According to DFT (r2SCAN), AgScHfS4 (space group Imma) has a static dielectric constant of 20.4.
At the r2SCAN+rVV10 level, AgCrTe2 (space group R3m) shows a highest mode slope of 5.4 cm-1/GPa, a highest mode Gruneisen parameter of 1.32, a least Gruneisen parameter of modes from 50 cm-1 of 1.32 and a bulk modulus of 58 GPa.
According to HSE06 with spin–orbit coupling, rock-salt CdS (space group Fm-3m) has a undoped Seebeck coefficient (900 K) of -184 μV/K.
According to DFT (r2SCAN), La3YSc4O12 (space group Pm) (remark: signs depend on the cell's orientation) has a piezoelectric strain coefficient (d31) of 0.5 pC/N, a piezoelectric strain coefficient (d32) of 0.0 pC/N, a piezoelectric strain coefficient (d33) of -1.3 pC/N and a piezoelectric strain coefficient (d35) of -0.7 pC/N.
At the DFT (r2SCAN) level, zinc diazide (Zn(N3)2) (space group C2) shows a mean phonon frequency (Zn) of 171 cm-1 and a mean phonon frequency (N) of 650 cm-1.
At the DFT (r2SCAN) level, CsSc(SeO3)2 (space group Pnma) shows a highest phonon frequency of 893 cm-1, a highest longitudinal phonon frequency at gamma of 893 cm-1, a mean phonon frequency of 330 cm-1, a Debye temperature of the mean phonon frequency of 634 K, a widest phonon gap of 143 cm-1 and a zero point energy of 61.5 meV/atom.
According to r2SCAN with spin–orbit coupling, holes in Sr2Cu2ZnO2Se2 (space group I4/mmm) (remark: The undoped crystal's own electrons and holes change the coefficient by 10 μV/K or more up to 10¹⁸ per cm³ at 900 K, and the second set's often at heavier doping and lower temperature too. Those values hang on the gap, and on giving electrons and holes the same relaxation time. r2SCAN usually makes a gap too narrow. HSE06 gives these bands a gap of 1.86 eV) has a Seebeck coefficient at 600 K (doping 1e+18 per cm³) of 694 μV/K, a Seebeck coefficient at 600 K (doping 1e+19 per cm³) of 496 μV/K, a Seebeck coefficient at 600 K (doping 1e+20 per cm³) of 303 μV/K and a Seebeck coefficient at 600 K (doping 1e+21 per cm³) of 131 μV/K.
According to DFT (r2SCAN), wurtzite gallium monophosphide (space group P63mc) has a mean phonon frequency (Ga) of 181 cm-1 and a mean phonon frequency (P) of 321 cm-1.
According to r2SCAN+rVV10, Cs6K3AlSb4 (space group P63/mmc) has a mean on site force constant (Cs) of 22 N/m, a mean on site force constant (K) of 26 N/m, a mean on site force constant (Al) of 102 N/m and a mean on site force constant (Sb) of 55 N/m.
According to r2SCAN+rVV10, NaLi2AcBi2 (space group P-3m1) has a rms displacement at 298 K (Na, c) of 0.136 Å, a rms displacement at 298 K (Na, perpendicular to c) of 0.138 Å, a rms displacement at 298 K (Li, c) of 0.165 Å, a rms displacement at 298 K (Li, perpendicular to c) of 0.130 Å, a rms displacement at 298 K (Ac, c) of 0.093 Å and a rms displacement at 298 K (Ac, perpendicular to c) of 0.096 Å.
At the HSE06 with spin–orbit coupling level, electron transport in Ca3C3Se (space group P-6m2) shows a Seebeck coefficient at 900 K (doping 1e+18 per cm³) of -770 μV/K, a Seebeck coefficient at 900 K (doping 1e+19 per cm³) of -571 μV/K, a Seebeck coefficient at 900 K (doping 1e+20 per cm³) of -373 μV/K and a Seebeck coefficient at 900 K (doping 1e+21 per cm³) of -175 μV/K.
At the HSE06 with spin–orbit coupling level, mobile holes (h⁺) in orthorhombic TiNiSi (space group Pnma) shows a Seebeck coefficient at 900 K (doping 1e+18 per cm³) of -16 μV/K, a Seebeck coefficient at 900 K (doping 1e+19 per cm³) of -16 μV/K, a Seebeck coefficient at 900 K (doping 1e+20 per cm³) of -8 μV/K and a Seebeck coefficient at 900 K (doping 1e+21 per cm³) of 51 μV/K.
As measured, SmOF (phase not stated) has a refractive index of 1.82 (at 589 nm). At the DFT (r2SCAN) level, rhombohedral samarium oxide fluoride shows an electronic permittivity of 3.34, an ionic permittivity of 9.03, a refractive index of 1.83, a birefringence of 0.070, a reflectance below the gap of 0.086 and an electronic polarisability of 4.45 Å³ per formula unit.
According to DFT (r2SCAN), CuMg3O4 (space group Pm-3m) (remark: has imaginary modes; without LO-TO splitting) has a highest zone-center phonon of 540 cm-1.
At the DFT (r2SCAN) level, Zr3Te (space group I-4) (absolute temperature 600 K) shows a median free path (heat carriers) of 18 nm, a median speed (heat carriers) of 2.3 km/s and a median lifetime (heat carriers) of 7.3 ps.
At the DFT (r2SCAN) level, Ba3Si6O9N4 (space group P3) (remark: signs depend on the cell's orientation) shows an electrons' part of the Pockels coefficient (r51) of 0.05 pm/V, an electrons' part of the Pockels coefficient (r13) of 0.04 pm/V, an electrons' part of the Pockels coefficient (r22) of 0.14 pm/V, an electrons' part of the Pockels coefficient (r11) of -0.10 pm/V, an electrons' part of the Pockels coefficient (r41) of 0.00 pm/V and an electrons' part of the Pockels coefficient (r33) of 0.03 pm/V.
According to DFT (r2SCAN), ordered Cs0.5Na0.5GaH4 (space group R-3) has a highest phonon frequency of 1875 cm-1, a highest longitudinal phonon frequency at gamma of 1875 cm-1, a mean phonon frequency of 703 cm-1, a Debye temperature of the mean phonon frequency of 1350 K, a widest phonon gap of 913 cm-1 and a zero point energy of 130.8 meV/atom.
At the DFT (r2SCAN) level, BaSrSi (space group Pnma) (at 300 K) shows a lattice thermal conductivity of 1.2 W/(m K), an isotopically pure lattice thermal conductivity of 1.2 W/(m K), a lattice thermal conductivity in 100 nm grains of 0.96 W/(m K), a lattice thermal diffusivity of 1.1 mm²/s, an isochoric heat capacity of 1.11 MJ/(m³ K) and a heat capacity weighted anharmonic linewidth percent of frequency of 2.2.
According to r2SCAN+rVV10 and r2SCAN, Ca2Bi2Se5 (space group P-3m1) has an electron Frohlich coupling of 1.00, an electron polaron binding of 20 meV, an electron polaron mass of 0.31 m_e, a hole Frohlich coupling of 1.44, a hole polaron binding of 29 meV and a hole polaron mass of 0.72 m_e.
At the HSE06 with spin–orbit coupling level, electron transport in BiCuSF2 (space group Cmcm) shows a Seebeck coefficient at 300 K (doping 1e+18 per cm³) of -441 μV/K, a Seebeck coefficient at 300 K (doping 1e+19 per cm³) of -247 μV/K, a Seebeck coefficient at 300 K (doping 1e+20 per cm³) of -90 μV/K and a Seebeck coefficient at 300 K (doping 1e+21 per cm³) of -35 μV/K.
According to r2SCAN+rVV10 and r2SCAN, Ba5Se4S (space group Immm) has a strongest infrared line of 116 cm-1, a strongest infrared line's intensity of 590 km/mol, a total infrared intensity of 2261 km/mol and a highest polar longitudinal frequency of 218 cm-1.
According to DFT (r2SCAN), Cs3AuSi4 (space group Pmmn) has a mean phonon frequency (Cs) of 52 cm-1, a mean phonon frequency (Au) of 75 cm-1 and a mean phonon frequency (Si) of 252 cm-1.
According to HSE06 with spin–orbit coupling, mobile holes (h⁺) in AgBiIn4S8 (space group R3m) has a Seebeck coefficient at 900 K (doping 1e+18 per cm³) of -193 μV/K, a Seebeck coefficient at 900 K (doping 1e+19 per cm³) of 382 μV/K, a Seebeck coefficient at 900 K (doping 1e+20 per cm³) of 329 μV/K and a Seebeck coefficient at 900 K (doping 1e+21 per cm³) of 123 μV/K.
At the r2SCAN+U level, Ba2CoNbO6 (space group I4/mmm) (absolute temperature 300 K) shows a median free path (heat carriers) of 7.7 nm, a median speed (heat carriers) of 3.2 km/s and a median lifetime (heat carriers) of 4.2 ps.